* α-aluminum oxide, La incorporated on the Al sublattice neighboring a missing O atom, in its lowest form at each charge: HSE (remark: not checked against measurements) trace of the relaxation volume tensor for q = +1, EF at the VBM 13.9 Å3, relaxation volume (charge state +1, electron reservoir at the CBM) 22.1 Å3